| Compound | Symmetry | System | Theory | Remark | Result |
|---|---|---|---|---|---|
| monoclinic hafnium dioxide | - | C substitutional on O next to a Ca substitutional on Hf, charge -1, spin 1/2, on the O site with 3 Hf at a mean 2.08 Å, about C1 symmetry, nucleus: Hf with 6 O at 2.03 to 2.28 Å and 1 C at 2.22 Å, 2.22 Å from the atom with the most spin | DFT-HSE06 | - | net spin within the atom's Voronoi cell 0.014 electrons; integrated d spin density inside the atomic PAW sphere 0.008 electrons |
| hexagonal La2O3 | P-3m1 | Al on La's site next to Al on La's site, charge +1, spin 1/2, about C1 symmetry, nucleus: O with 5 La at 2.74 to 2.81 Å and 6 O at 2.96 to 3.14 Å, with the most spin | r2SCAN on HSE06 geometries | - | oxygen-17 quadrupole coupling constant (QCC) -14.5 MHz; net spin within the atom's Voronoi cell 0.813 electrons |
| grain-boundary diffusion of Si in the fcc Ir Σ5 (001) twist boundary | - | - | DFT-r2SCAN | this method missed its lab check; may depend on the cell's width | E_m^[310] (Si interstitial/interstitialcy) 2.44 eV; E_m^[-130] (Si interstitial/interstitialcy) 2.44 eV |
| a-In–Ga–Zn–O with cation ratio In:Ga:Zn = 1:3:2 | - | Ga atom (bonded to 4 O; 3.09 Å from the defect) at an O vacancy with one H 2.1 Å away (charge -1; as H on metal; the missing O was bonded to 1 In, 1 Ga and 1 Zn; the metals nearest to the vacant site are Zn at 1.5 Å, Ga at 1.6 Å, In at 2.4 Å, Ga at 3.1 Å and Zn at 3.3 Å) | DFT-r2SCAN | not checked against measurements; a learned potential made the glass; the structure isn't a minimum in HSE06; metals trap two of the electrons, and in HSE06 such forms are almost never as stable as charge +1; without the cell's charged background, about 0.2 eV higher per unit of positive charge; with the core hole its sign may differ | initial-state ΔBE(Ga 1s) vs. the Ga mean in the defect-free film 0.27 eV; initial-state chemical shift of the Ga 1s XPS binding energy from the same atom's defect-free value 0.10 eV |
| H interstitial near the interfaces of a HfO2/SiO2/Si(001) gate stack | - | within the amorphous SiO2 layer, 1.4 Å from its boundary with the upper (001) face of Si (interface 1), q = +1: bound to 2 Si, q = -1: bound to 1 Si | DFT-HSE06 | one site in one model; its rebonding leaves an atom further out short of a bond; its depth differs with its charge; this method missed its lab check | effective correlation energy U_eff at charge state 0 0.25 eV |
| h-BN | P63/mmc | B on N's site next to interstitial H, at the measured lattice, charge 0, spin 1/2, about Cs symmetry, nucleus: B with 1 H at 1.24 Å and 3 B at 1.59 to 1.69 Å, part of the defect and with the most spin | r2SCAN on HSE06 geometries | - | ¹¹B quadrupolar coupling constant C_Q -3.58 MHz; net spin within the atom's Voronoi cell 0.412 electrons |
| monoclinic ZrO2 | P21/c | Ni on Zr's site, net spin 2 μB at charge -2 and 1 μB at charge -3 | DFT-r2SCAN | one vibration describes it poorly; one charge would lose its carrier to a band; such values missed their lab check | Huang–Rhys factor in charge state -2, starting from the geometry of charge state -3 54; 1D effective phonon energy ħΩ, charge -2, -2/-3 CCD 25 meV; 1D effective phonon energy ħΩ, charge -3, -2/-3 CCD 18 meV |
| the transition state of the gas-phase protolysis NbCp(CO)4 + HCOOH → Nb(HCOO)(CO)4 + CpH | - | singlet path | ωB97X-D3(BJ) | - | length of the developing hydrogen–carbon bond 1.36 Å; Mayer bond order of the forming H-C bond 0.49 |
| individual lead atom on a bare (0001)-oriented alpha-Al2O3 substrate | - | - | transition-state theory on PBEsol with r2SCAN+rVV10's prefactor | the same calculation in r2SCAN+rVV10 missed its lab check on barriers | single-path hopping rate in the most favorable direction at 25 °C 1.6e+07 s⁻¹; single-path hopping rate in the most favorable direction at 100 °C 1.4e+08 s⁻¹; single-path hopping rate in the most favorable direction at 250 °C 1.8e+09 s⁻¹; single-path hopping rate in the most favorable direction at 400 °C 7.3e+09 s⁻¹ |
| a-In–Ga–Zn–O with cation ratio In:Ga:Zn = 5:1:3 | - | O atom (bonded to 4 In; 3.42 Å from the defect) at an O vacancy (charge +2; the missing O was bonded to 2 In and 2 Zn; nearest metals Zn at 2.4 Å, In at 2.6 Å, Zn at 2.6 Å, In at 2.7 Å and In at 3.3 Å) | HSE06 on r2SCAN geometries | such values missed their lab check; a learned potential made the glass; includes a lasting rearrangement of the glass | nuclear quadrupole coupling constant C_Q of ¹⁷O 3.11 MHz |
| zinc blende carborundum | - | F substitutional on C, total magnetic moment 0 μB for q = +3 and 1 μB for q = +2 | DFT-HSE06 | such barriers missed their lab check, and real ones can be far lower | classical barrier for electron capture at charge state +3 (configuration-coordinate diagram) 1.90 eV; E_b (Marcus), electron capture, q = +3 1.28 eV; classical hole capture barrier at charge +2 from the configuration coordinate diagram 0.85 eV; activation barrier for capture of a hole at charge +2, Marcus model 1.24 eV |
| amorphous Ga2O3 | - | O atom (neighbours Ga at 1.83 Å (which has 4 O), Ga at 1.85 Å (4 O); 3.94 Å from the defect) at an O vacancy holding one H (charge -1; as H on metal; the missing O was bonded to 3 Ga; nearest metals Ga at 1.4 Å, Ga at 1.7 Å, Ga at 2.1 Å, Ga at 3.1 Å and Ga at 3.5 Å) | LAK ΔSCF on r2SCAN geometries | not checked against measurements; a learned potential made the glass; metals trap two of the electrons; without the cell's charged background, about 0.2 eV higher per unit of positive charge | E_B(O 1s) − ⟨E_B(O 1s, defect-free film)⟩ -0.51 eV |
| initially bare GaN(10-10), after adsorbing 6.1 Cl per nm² | - | reaction HCl(g) → Cl(surface) + 1/2 H2(g), 0.99 nm² cell | rev-vdW-DF2//r2SCAN+rVV10 | not checked against measurements; a rebuilt layer, which a real surface needn't reach | integral reaction energy at this coverage, averaged from zero coverage -0.62 eV |
| amorphous In-Ga oxide (In:Ga = 2:1) | - | In atom (with a share of the trapped electrons; neighbours O at 2.05, 2.13, 2.14 and 2.35 Å; nearest metal Ga at 3.27 Å; 1.92 Å from the defect) at an O vacancy (charge 0; the missing O was bonded to 2 In and 1 Ga; nearest metals In at 1.9 Å, In at 2.1 Å, Ga at 2.2 Å, In at 3.6 Å and In at 3.6 Å) | DFT-r2SCAN | not checked against measurements; a learned potential made the glass; it may ionize in a larger cell; with the core hole its sign may differ | initial-state ΔBE(In 1s) vs. the In mean in the defect-free film 0.01 eV; initial-state chemical shift of the In 1s XPS binding energy from the same atom's defect-free value 0.41 eV |
| perovskite BaZrO3 with 2 Ga substituting for Zr and 1 O vacancy per 8 formula units | - | most stable configuration found, relaxed to zero stress, Amm2 symmetry | r2SCAN+rVV10 | not checked against measurements; its symmetry isn't settled | largest oxygen shift from the ideal position 0.13 Å |
| ordered AlSb0.75As0.25 | P-43m | S substitutional on Sb, ordered alloy, under the most favorable growth conditions for the defect, Δμ_S = -2.1 eV and Δμ_Sb = -0.48 eV relative to the elemental phases | r2SCAN+rVV10 with HSE06 band edges + a hydrogenic model with r2SCAN's band mass | not checked against measurements | formation energy at the VBM for charge state 0 1.46 eV |